Calculated properties

| formula | space group | theory | result |
|---|---|---|---|
| orthorhombic SrAl₂Te₂Se₂ | Cccm | r²SCAN+rVV10 | square root of the per-axis mean-square displacement (MSD) of Sr at 298 K 0.144 Å; square root of the per-axis mean-square displacement (MSD) of Al at 298 K 0.112 Å; square root of the per-axis mean-square displacement (MSD) of Te at 298 K 0.113 Å; square root of the per-axis mean-square displacement (MSD) of Se at 298 K 0.118 Å |
| triclinic Ga₂O(PO₄) | P-1 | r²SCAN | square root of the per-axis mean-square displacement (MSD) of Ga at 298 K 0.079 Å; square root of the per-axis mean-square displacement (MSD) of P at 298 K 0.060 Å; square root of the per-axis mean-square displacement (MSD) of O at 298 K 0.078 Å |
| monoclinic Sr₃CoRuO₆ | C2/c | r²SCAN+U | square root of the per-axis mean-square displacement (MSD) of Sr at 298 K 0.076 Å; square root of the per-axis mean-square displacement (MSD) of Co at 298 K 0.085 Å; square root of the per-axis mean-square displacement (MSD) of Ru at 298 K 0.059 Å; square root of the per-axis mean-square displacement (MSD) of O at 298 K 0.086 Å |
| orthorhombic CaZnOS | Cmc2₁ | r²SCAN | square root of the per-axis mean-square displacement (MSD) of Ca at 298 K 0.091 Å; square root of the per-axis mean-square displacement (MSD) of Zn at 298 K 0.093 Å; square root of the per-axis mean-square displacement (MSD) of O at 298 K 0.089 Å; square root of the per-axis mean-square displacement (MSD) of S at 298 K 0.088 Å |
| hexagonal Dy₆FeTe₂ | P-62m | r²SCAN+rVV10 | square root of the per-axis mean-square displacement (MSD) of Dy at 298 K 0.092 Å; square root of the per-axis mean-square displacement (MSD) of Fe at 298 K 0.114 Å; square root of the per-axis mean-square displacement (MSD) of Te at 298 K 0.087 Å |
| Sr2DySbO6 | P21/c | r²SCAN | square root of the per-axis mean-square displacement (MSD) of Sr at 298 K 0.086 Å; square root of the per-axis mean-square displacement (MSD) of Dy at 298 K 0.060 Å; square root of the per-axis mean-square displacement (MSD) of Sb at 298 K 0.052 Å; square root of the per-axis mean-square displacement (MSD) of O at 298 K 0.089 Å |
| half-Heusler ScNiBi | - | r²SCAN | square root of the per-axis mean-square displacement (MSD) of Sc at 298 K 0.077 Å; square root of the per-axis mean-square displacement (MSD) of Ni at 298 K 0.078 Å; square root of the per-axis mean-square displacement (MSD) of Bi at 298 K 0.070 Å |
| hexagonal Sr(OH)Cl | P6₃mc | r²SCAN | square root of the per-axis mean-square displacement (MSD) of Sr at 298 K 0.112 Å; square root of the per-axis mean-square displacement (MSD) of O at 298 K 0.117 Å; square root of the per-axis mean-square displacement (MSD) of H at 298 K 0.193 Å; square root of the per-axis mean-square displacement (MSD) of Cl at 298 K 0.130 Å |
| tetragonal Pd₄Se | P-42₁c | r²SCAN | square root of the per-axis mean-square displacement (MSD) of Pd at 298 K 0.094 Å; square root of the per-axis mean-square displacement (MSD) of Se at 298 K 0.084 Å |
| cubic spinel CdIn₂O₄ | - | r²SCAN | square root of the per-axis mean-square displacement (MSD) of Cd at 298 K 0.083 Å; square root of the per-axis mean-square displacement (MSD) of In at 298 K 0.072 Å; square root of the per-axis mean-square displacement (MSD) of O at 298 K 0.080 Å |
| monoclinic Ca₃Mo₂O₇ | Cc | r²SCAN+U | square root of the per-axis mean-square displacement (MSD) of Ca at 298 K 0.082 Å; square root of the per-axis mean-square displacement (MSD) of Mo at 298 K 0.057 Å; square root of the per-axis mean-square displacement (MSD) of O at 298 K 0.084 Å |
| tetragonal BaSrZn₂F₈ | I-4 | r²SCAN | square root of the per-axis mean-square displacement (MSD) of Ba at 298 K 0.107 Å; square root of the per-axis mean-square displacement (MSD) of Sr at 298 K 0.107 Å; square root of the per-axis mean-square displacement (MSD) of Zn at 298 K 0.120 Å; square root of the per-axis mean-square displacement (MSD) of F at 298 K 0.155 Å |